First-principles data

As2 Cu2 Nb1 [No. 164] | DFT (PBEsol) | wavenumber of the lowest-lying optical phonon at the Brillouin zone centre (negative if imaginary): 95.85 cm-1
Al3 As3 In2 P2 [No. 160] | HISS+SOC | computed minimum direct band gap: 2.523 eV
Ge1 S3 Se3 Zr2 [No. 156], biaxial ε_∥ = +1.5%, (10-10) plane | HISS | computed minimum direct band gap: 1.656 eV
As1 Ba4 Bi1 O1 [No. 107] | DFT (PBEsol) | electron effective mass m*: 0.17 m₀
CNH6F [No. 160], biaxial ε_∥ = +1.5%, (0001) plane | rVV10 | volume per atom: 8.4 Å^3/atom
In2Se [P-3m1], -1.5% biaxial strain in the (11-20) plane, other dimensions held | DFT (PBEsol) (remark: without LO-TO splitting) | highest phonon wavenumber at q = 0 (without LO–TO splitting): 138 cm-1
As1 Ni1 Sc2 [No. 38] | hybrid DFT (HSE06) | computed electronic band gap: 0.00 eV
CaLiZrIn [F-43m] | HSE12s+SOC | average DOS within approximately ±0.2 eV of the Fermi level: 0.620 states/eV per atom | mean Fermi velocity ⟨v_F⟩: 2.573 10⁵ m/s | G_VRH: 33.20 GPa | VRH-averaged elastic modulus E: 82.07 GPa | elastic stiffness constant C11: 80.68 GPa | elastic stiffness constant C12: 37.38 GPa
As1 Fr1 N2 [No. 227] | hybrid DFT (HSE06) | ΔH_f: 0.42 eV/atom
Ag1 Cu2 Nb1 [No. 123] | DFT (PBEsol) (remark: without LO-TO splitting) | highest phonon wavenumber at q = 0 (without LO–TO splitting): 230 cm-1
O7 Pb2 Sb2 [No. 12], constrained to the Ca2Sb2O7 lattice | SevenNet-0 (machine-learned potential) | wavenumber of the lowest-lying optical phonon at the Brillouin zone centre (negative if imaginary): -74.47 cm-1
Al3 Mg1 [No. 69] | TM | volume per atom: 17.0 Å^3/atom